Calculated properties

compound & symmetry & case & method & remark & result & experimental value \\
\hline
InGa$_2$AlAs$_4$ & #25 & substitutional cadmium on the indium site (CdIn), 1 in 4 & DD-RSH-CAM & doubtful & total magnetic moment per cell 0.500 Bohr magnetons; maximum local spin moment 0.123 Bohr magnetons & - \\
Mg$_7$In & #225 & - & LDA & doubtful & average DOS within approximately ±0.4 eV of the Fermi level 0.383 states/eV per atom & - \\
PdNiGe$_2$ & #11 & substitutional gallium on the germanium site (GaGe) (8-fold site), 6.25% Ga & r²SCAN & - & average DOS within approximately ±0.4 eV of the Fermi level 0.305 states/eV per atom & - \\
Bi$_2$Ge$_3$O$_9$ & #176 & substitutional tungsten on the bismuth site (WBi), 1 in 4 & mTASK & doubtful & calculated maximum bandgap in the neighbourhood of the Fermi energy 2.230 eV & - \\
Y$_4$BiP$_3$S$_4$ & #121 & - & r2SCAN+D3(BJ)-ATM & - & volume 20.6 A^3/atom & - \\
Y$_2$CrMnO$_6$ & #14 & - & r2SCAN+rVV10 & not the ground state & net spin moment 0.70 μB per atom & - \\
4H-SiC & - & - & B1WC & - & calculated maximum bandgap in the neighbourhood of the Fermi energy 3.213 eV; calculated occupied-unoccupied gap 3.213 eV & band gap 3.26 eV (4H, indirect) \\
GaAlSbP & #6 & - & PBEsol & - & conduction-band effective mass 0.08 m_e & - \\
Y4PtIn3 & P4/mmm & Au substituting for Pt, 1 in 4 & HISS & - & average DOS within approximately ±0.4 eV of the Fermi level 0.430 states/eV per atom & - \\
Ca$_2$Ag & #189 & (10-10) facet, 21.2 Å film & r2SCAN+SOC & doubtful: it includes the strain energy of another functional's geometry & γ$_{surf}$ 0.57 J m⁻² & - \\
Co$_3$Cu$_2$Al$_8$ & #65 & (110) facet, 6.5 Å film & v2-sregTM & - & average DOS within approximately ±0.2 eV of the Fermi level 0.567 states/eV per atom & - \\
Mg2Zn3S4Se & I-4m2 & Cl substituting for S (next to 4 Zn), 1 in 12 & LDA & doubtful: it includes the strain energy of another functional's geometry & substitutional energy 1.83 eV & - \\
ordered ZrI$_{0.5}$Br$_{2.5}$ & #38 & substitutional tellurium on the iodine site (TeI), 1 in 4 & LDA & doubtful: it includes the strain energy of another functional's geometry & substitutional energy 0.60 eV & - \\
TaTe3 & P21/m & sheet, 1 layer & r2SCAN+D3(BJ)-ATM+SOC & doubtful: it includes the strain energy of another functional's geometry & enthalpy of formation -0.27 eV/atom & - \\
GaB$_2$P$_3$ & #156 & neutral phosphorus vacancy (VP) (site 6 of 6), 48-atom cell, from the pure elements & SCAN+rVV10 & doubtful: it includes the strain energy of another functional's geometry & formation energy 4.85 eV & - \\
YNi$_2$Al$_2$ & #139 & (100) facet, 5.9 Å film & HSE06 & - & WF 4.01 eV & - \\
ScIn2Ga2N5 & Cm & - & MS1 & - & conduction-band effective mass 0.19 m_e & - \\
Zr$_2$AlSi$_2$ & #15 & (010) facet, 5.2 Å film & r²SCAN & - & mean NN distance 2.543 Å; film thickness measured between the outermost atomic centers 3.907 Å; shortest interatomic distance 2.385 Å & - \\
Pb$_2$Sn$_4$CdHgTe$_8$ & #69 & - & SG4 & - & volume 30.2 A^3/atom & - \\
V$_2$Mo$_5$ & #12 & (001) facet, 20.4 Å film & r²SCAN & - & mean NN distance 2.625 Å; film thickness measured between the outermost atomic centers 19.27 Å; shortest interatomic distance 2.474 Å & - \\
MnFeSi$_2$ & #123 & neutral iron-on-manganese antisite defect (FeMn), 32-atom cell & HSE06 & doubtful: a missing or small moment may come from starting with too little spin, or none & average DOS within approximately ±0.4 eV of the Fermi level 0.421 states/eV per atom & - \\
NaBaHgBi & #216 & (110) facet, 14.1 Å film & HISS+SOC & - & electron affinity (EA) 2.90 eV & - \\
URuGa$_5$ & #123 & - & PBEsol & not the ground state & a-axis lattice constant 4.283 Å; c lattice constant 6.663 Å & c = 6.8 Å (HoGa5Co type) \\
Rh$_4$Co$_5$ & #139 & (100) facet, 7.7 Å film & HSE06 & doubtful: the run may have ended in a false, metastable or unconverged electronic or spin state & average DOS within approximately ±0.2 eV of the Fermi level 0.389 states/eV per atom; spin polarization ratio near the Fermi energy -22.26 %; maximum local spin moment 2.363 Bohr magnetons & - \\
Mo$_3$Ru$_5$ & #187 & - & TM & - & average DOS within approximately ±0.4 eV of the Fermi level 0.957 states/eV per atom & - \\
Co$_2$B$_2$O$_5$ & #2 & - & r²SCAN & doubtful: the cell isn't fully relaxed & maximum local spin moment 2.653 Bohr magnetons & - \\
Ag$_2$ZnCoTeO$_6$ & #5 & - & HSE06 & - & net spin moment 0.27 μB per atom & - \\
TaNb$_2$Rh$_3$ & #123 & substitutional hafnium on the tantalum site (HfTa), 1 in 4 & r2SCAN+rVV10 & - & average DOS within approximately ±0.4 eV of the Fermi level 0.779 states/eV per atom & - \\
ScBiRu$_2$O$_6$ & #146 & neutral oxygen vacancy (VO) (3-fold site), 30-atom cell & PBEsol & doubtful: it relaxed to a cell whose proportions differ from the given one's by over 8% & average DOS within approximately ±0.4 eV of the Fermi level 0.671 states/eV per atom & - \\
W$_2$Rh$_3$Zn & #123 & neutral zinc-on-rhodium antisite defect (ZnRh) (next to 4 Rh, 4 W and 4 Zn), 24-atom cell & r2SCAN+SOC & - & average DOS within approximately ±0.4 eV of the Fermi level 0.468 states/eV per atom & - \\
Ga$_6$Al$_2$P$_7$Sb & #1 & neutral phosphorus vacancy (VP) (site 5 of 7), 32-atom cell & rev-vdW-DF2 & doubtful & total magnetic moment per cell 0.444 Bohr magnetons; maximum local spin moment 0.070 Bohr magnetons & - \\
In$_2$Sn$_3$S$_7$ & #11 & - & HISS & - & calculated maximum bandgap in the neighbourhood of the Fermi energy 1.218 eV; calculated occupied-unoccupied gap 1.218 eV & - \\